Simulation summary

We ran r²SCAN + spin-orbit coupling on ZrH₂Te (No. 160) and found that its valence-band spin splitting Δv is 160 meV and its spin-splitting energy ΔE (CB) is 42 meV. When CsVH₂Cl₈ (No. 12) is calculated with r²SCAN+rVV10, the electron density-of-states effective mass is 6.0 mₑ, the effective conduction band density of states (300 K) is 3.7e+20 cm⁻³, the CB1–CB2 separation is 0.00 eV, the effective mass of a hole (m*h) is 2.0 mₑ, the mh* (DOS) is 5.2 mₑ and the NV (300 K) is 2.9e+20 cm⁻³. When Au₄SiBi (No. 63) is calculated with r²SCAN, the per-atom electron population of the occupied Au(5d) states is 9.7, the Au 5d-band center vs. EF (occupied states) is -4.90 eV, the per-atom electron population of the occupied Si(3p) states is 3.0, the Si 3p-band center vs. EF (occupied states) is -4.45 eV, the per-atom electron population of the occupied Bi(6s) states is 2.0 and the Bi 6s-band center vs. EF (occupied states) is -11.08 eV. We ran r²SCAN on CaPt₃Ga₄ (No. 123) and found that its ⟨V_Bader⟩(Ca) is 13.8 Å^3, its ⟨V_Bader⟩(Pt) is 25.7 Å^3 and its ⟨V_Bader⟩(Ga) is 14.2 Å^3.